First-principles data

Within vdW-DF, an isolated sheet of ordered Mg₀.₅Cd₀.₅Cl₂ is found to have an electron affinity of 3.83 eV.